compound & space group & system & theory & remark & result \\
\hline
polar o-Hf$_{0.5}$Zr$_{0.5}$O$_{2}$ with 3.12% of the cations replaced by Mg and 1.56% of the O sites left vacant as compensation & - & (111) film at 0% biaxial strain, one quasi-random Zr16Hf15MgO63 cell, uniform polarization reversal through the tetragonal structure & r2SCAN+rVV10 & - & mean anion displacement relative to the cations 0.537 Å; path-averaged effective charge of an anion -1.96 e \\
silicon (100) surface, initially bare with p(2×2) buckled dimers, with 8.5 × 10¹⁴ Cl atoms/cm² adsorbed & - & 1.18 nm² cell & r2SCAN+rVV10 & a rebuilt layer, which a real surface needn't reach & n$_{bb}$,broken per simulation cell 3 \\
amorphous In-Ga-Zn oxide (In:Ga:Zn = 2:3:1) & - & O atom (bonded to 1 In and 2 Ga at 1.82 to 2.25 Å), defect-free, quenched sample 2 & r2SCAN & such values missed their lab check; a learned potential made the glass & C_Q(¹⁷O) 6.28 MHz; EFG asymmetry parameter η 0.07 \\
Al segregant at the Ta-terminated Ir(111)/WC-type TaN(0001) coincidence interface & - & one solute atom per 1.02 nm², matched at 16:13 surface cells, rotated by 13.9°, TaN strained by 2.7% and 2.7% & r2SCAN & this method missed its lab check; an idealized interface, with no sites tried inside the TaN; the host has moments that may be an artifact; the conductor would break within itself first & Rice-Wang change in cleavage work per impurity atom (negative when embrittling), impurity left on the TaN side of the cleaved interface 1.08 eV; ΔW$_{sep}$ (solute on the TaN fracture surface) 0.17 J/m^2 \\
polar o-ZrO$_{2}$ with 6.25% of the cations replaced by Ca and 3.12% of the O sites left vacant as compensation & - & stress-free, one quasi-random Zr30Ca2O62 cell & HSE06 & the polar phase is strongly distorted & orientationally averaged static dielectric constant, clamped cell 31.4; κ along the long axis a (static, fixed strain) 22.8; static dielectric tensor component ε$_{22}$ at constant strain 30.3; ε$_{33}$^S (static, polar axis c) 41.2 \\
ZnInGaO$_{4}$ & R3m, rhombohedral & V_O, ordered model, (1 Ga + 3 Zn)-coordinated O site, charge +2, no free-carrier scattering, 1e20 defects/cm³, averaged over directions & HSE06 (partly with r2SCAN force constants) + T-matrix and Boltzmann transport & the same calculation in r2SCAN missed its lab check on dopants that give free carriers; the defect's scattering is probably a little low; the real, disordered material conducts heat much less well; a lower structure may have been missed; this charge state may not be the stable one & lattice thermal conductivity κ$_{L}$ at 200 K 28.7 W/m·K; lattice thermal conductivity κ$_{L}$ at 400 K 13.9 W/m·K; lattice thermal conductivity κ$_{L}$ at 600 K 9.31 W/m·K \\
the reaction CH2CNCH* + O* → CH2CNC* + OH* on Ir(111) & - & - & RPBE//rev-vdW-DF2 & - & E$_{act}$ vs. separately adsorbed reactants 1.58 eV \\
layer of Si adatoms on the Si-terminated (111) surface of CoSi$_{2}$ & - & 1.12 nm² cell & r2SCAN+rVV10//rev-vdW-DF2 & not checked against measurements & mean energy of formation per adsorbate from SiH$_{4}$(g) and H$_{2}$(g) at 0.9 per nm² -0.31 eV; mean energy of formation per adsorbate from SiH$_{4}$(g) and H$_{2}$(g) at 16.1 per nm² -0.32 eV; mean energy of formation per adsorbate from SiH$_{4}$(g) and H$_{2}$(g) at 21.5 per nm² 0.23 eV \\